First-principles data

Formula & System & Method & Remark & Result \\
\hline
reaction Co(cyclo[C(CHCH3)CHCHCHCH])(EtCp)* → Co(EtCp)* + cyclo[C(CHCH3)CHCHCHCH]* on Si-terminated CoSi2(111) precovered with 16.1 Si per nm² & slab cell with a surface area of 1.49 nm² & harmonic transition-state theory on optB88-vdW//rev-vdW-DF2 & the same calculation in rev-vdW-DF2 missed its lab check on clean surfaces' barriers; DFT didn't follow the whole path & lg(k_fwd/s⁻¹) at 200 °C -2.6; lg(k_fwd/s⁻¹) at 300 °C 0.3; lg(k_fwd/s⁻¹) at 400 °C 2.4; log10 of the backward rate constant in site⁻¹ s⁻¹ at 300 °C and unit coverages -11.6 \\
*CHCCH → *CHCC + *H on the Al/Ru-terminated RuAl(110) facet & - & harmonic transition-state theory on optB88-vdW//rev-vdW-DF2 & the same calculation in rev-vdW-DF2 missed its lab check on barriers & lg(k_fwd/s⁻¹) at 200 °C 7.8; lg(k_fwd/s⁻¹) at 300 °C 8.8; lg(k_fwd/s⁻¹) at 400 °C 9.5; log10 of the backward rate constant in site⁻¹ s⁻¹ at 300 °C and unit coverages 5.6 \\
surface reaction SiF2_ads → SiF_ads + F_ads on tetragonal MoSi2(110) terminated by both Mo and Si atoms & - & harmonic transition-state theory on r²SCAN+rVV10//rev-vdW-DF2 & the same calculation in rev-vdW-DF2 missed its lab check on barriers & lg(k_fwd/s⁻¹) at 200 °C 3.0; lg(k_fwd/s⁻¹) at 300 °C 4.6; lg(k_fwd/s⁻¹) at 400 °C 5.7; log10 of the backward rate constant in site⁻¹ s⁻¹ at 300 °C and unit coverages 8.3; log₁₀ of the surface reaction probability per collision from the gas phase at 300 °C 0.0 \\
the reaction SiCl* → Cl* + Si* on Si-terminated tetragonal WSi2(112) precovered with 14.5 Si per nm² & 1.24 nm² cell & harmonic transition-state theory on r²SCAN+rVV10//rev-vdW-DF2 & the same calculation in rev-vdW-DF2 missed its lab check on clean surfaces' barriers; the surface itself rearranges; the layer rearranges into a lower form than its reference; the search may have missed a lower arrangement of the layer & lg(k_fwd/s⁻¹) at 200 °C 1.1; lg(k_fwd/s⁻¹) at 300 °C 3.1; lg(k_fwd/s⁻¹) at 400 °C 4.4 \\
reaction HI* + O* → OH* + I* on Si-terminated HfSi(210) (axes b < c < a) & - & harmonic transition-state theory on r²SCAN+rVV10//rev-vdW-DF2 & the same calculation in rev-vdW-DF2 missed its lab check on barriers & log10(k_f/s⁻¹) at 200 °C, per site at unit coverages 9.8; log10(k_f/s⁻¹) at 300 °C, per site at unit coverages 10.3; log10(k_f/s⁻¹) at 400 °C, per site at unit coverages 10.7; log10 of the backward rate constant in site⁻¹ s⁻¹ at 300 °C and unit coverages 4.9 \\
the reaction Rh(CH2CHCH2)3* → Rh(CH2CHCH2)2* + CH2CHCH2* on Rh(211) precovered with 7.3 CO per nm² & 1.78 nm² cell & harmonic transition-state theory on r²SCAN+rVV10//rev-vdW-DF2 & the same calculation in rev-vdW-DF2 missed its lab check on clean surfaces' barriers; an adsorbed state may be short-lived; the slab's lower magnetic state isn't used; may be too fast, as any rise to the separated fragments isn't counted & lg(k_fwd/s⁻¹) at 200 °C 12.5; lg(k_fwd/s⁻¹) at 300 °C 12.5; lg(k_fwd/s⁻¹) at 400 °C 12.5 \\
the reaction Ir(CH2CHCHCH2)(Cp)* + O* → Ir(cyclo[CCHCHCHCH])(CH2CHCHCH2)* + OH* on Ir(111) precovered with 7.4 O per nm² & 1.61 nm² cell & harmonic transition-state theory on rev-vdW-DF2 & this method missed its lab check on clean surfaces' barriers; may be too fast, as any rise to the separated fragments isn't counted & log10(k_f/s⁻¹) at 200 °C, per site at unit coverages 6.5; log10(k_f/s⁻¹) at 300 °C, per site at unit coverages 7.7; log10(k_f/s⁻¹) at 400 °C, per site at unit coverages 8.6 \\
reaction Ti(N(CH3)2)2* → Ti(CH3NCH2)(N(CH3)2)* + H* on Si/Ti-terminated Ti5Si3(0001) & - & harmonic transition-state theory on rev-vdW-DF2 & this method missed its lab check on barriers; the program warned about an electronic state & lg(k_fwd/s⁻¹) at 200 °C 13.0; lg(k_fwd/s⁻¹) at 300 °C 13.1; lg(k_fwd/s⁻¹) at 400 °C 13.1; log10 of the backward rate constant in site⁻¹ s⁻¹ at 300 °C and unit coverages -2.3 \\
the reaction Ni(tmeda)Cl2* + Zn* → Ni(tmeda)Cl* + ZnCl* on Ni(111) & tmeda: tetramethylethylenediamine & harmonic transition-state theory on r²SCAN+rVV10//rev-vdW-DF2 & the same calculation in rev-vdW-DF2 missed its lab check on barriers; only an estimate, as no saddle converged & log10(k_f/s⁻¹) at 200 °C, per site at unit coverages 10.2; log10(k_f/s⁻¹) at 300 °C, per site at unit coverages 10.6; log10(k_f/s⁻¹) at 400 °C, per site at unit coverages 10.8; log10 of the backward rate constant in site⁻¹ s⁻¹ at 300 °C and unit coverages 2.9 \\
HI(ads) → H(ads) + I(ads) on Ru(0001) at 11.8 nm⁻² F precoverage & slab cell with a surface area of 1.02 nm² & harmonic transition-state theory on r²SCAN+rVV10//rev-vdW-DF2 & the same calculation in rev-vdW-DF2 missed its lab check on clean surfaces' barriers & lg(k_fwd/s⁻¹) at 200 °C 7.3; lg(k_fwd/s⁻¹) at 300 °C 8.3; lg(k_fwd/s⁻¹) at 400 °C 9.0; log10 of the backward rate constant in site⁻¹ s⁻¹ at 300 °C and unit coverages 3.2 \\
*CH3C(CH3)CH3 → *CH3C(CH2)CH3 + *H on the Hf/N-terminated HfN(100) facet & - & harmonic transition-state theory on optB88-vdW//rev-vdW-DF2 & the same calculation in rev-vdW-DF2 missed its lab check on barriers & lg(k_fwd/s⁻¹) at 200 °C 0.1; lg(k_fwd/s⁻¹) at 300 °C 2.4; lg(k_fwd/s⁻¹) at 400 °C 4.1; log10 of the backward rate constant in site⁻¹ s⁻¹ at 300 °C and unit coverages 2.3 \\
the reaction Ni(dmap)2* → Ni(CH3N(CH3)CHCH(CH3)O)(dmap)* + H* on Ni/Si-terminated NiSi(111) precovered with 2.6 N(CH3)2 per nm² & 1.54 nm² cell, dmap: 1-dimethylamino-2-propoxide & harmonic transition-state theory on rev-vdW-DF2 & this method missed its lab check on clean surfaces' barriers; the layer rearranges into a higher form than its reference, and a lower one may exist; may be too fast, as any rise to the separated fragments isn't counted & lg(k_fwd/s⁻¹) at 200 °C -7.5; lg(k_fwd/s⁻¹) at 300 °C -3.9; lg(k_fwd/s⁻¹) at 400 °C -1.3 \\
PtF2* → PtF* + F* on Pt(111) & - & harmonic transition-state theory on rev-vdW-DF2 & this method missed its lab check on barriers & lg(k_fwd/s⁻¹) at 200 °C 10.3; lg(k_fwd/s⁻¹) at 300 °C 10.8; lg(k_fwd/s⁻¹) at 400 °C 11.2; log10 of the backward rate constant in site⁻¹ s⁻¹ at 300 °C and unit coverages 9.6 \\
CH3CH(CH2)CH3 elimination step Al(CH3CH(CH2)CH3)(Cp)* ⟶ Al(Cp)* + CH3CH(CH2)CH3* on a Ni2Al3(10-11) slab with Al termination & - & harmonic transition-state theory on RPBE//rev-vdW-DF2 & - & lg(k_fwd/s⁻¹) at 200 °C 8.8; lg(k_fwd/s⁻¹) at 300 °C 9.6; lg(k_fwd/s⁻¹) at 400 °C 10.1; log10 of the backward rate constant in site⁻¹ s⁻¹ at 300 °C and unit coverages -0.8 \\
reaction NiCp(NO)* → Ni(cyclo[CCHCHCHCH])(NO)* + H* on Si-terminated NiSi2(111) precovered with 2.6 N(CH3)2 per nm² & slab cell with a surface area of 1.15 nm² & harmonic transition-state theory on optB88-vdW//rev-vdW-DF2 & the same calculation in rev-vdW-DF2 missed its lab check on clean surfaces' barriers; the barrier may be too low, as DFT didn't follow the whole path; may be too fast, as any rise to the separated fragments isn't counted & lg(k_fwd/s⁻¹) at 200 °C -1.7; lg(k_fwd/s⁻¹) at 300 °C 0.8; lg(k_fwd/s⁻¹) at 400 °C 2.6; base-10 logarithm of the reaction probability per incident gas molecule at 300 °C, if not blocked by the layer -3.9 \\
the reaction C2H6* → 2 CH3* on W(110) & - & harmonic transition-state theory on optB88-vdW//rev-vdW-DF2 & the same calculation in rev-vdW-DF2 missed its lab check on barriers; only an estimate, as no saddle converged & lg(k_fwd/s⁻¹) at 200 °C -0.8; lg(k_fwd/s⁻¹) at 300 °C 1.6; lg(k_fwd/s⁻¹) at 400 °C 3.3; log10 of the backward rate constant in site⁻¹ s⁻¹ at 300 °C and unit coverages -4.3; log₁₀ of the surface reaction probability per collision from the gas phase at 300 °C -10.1 \\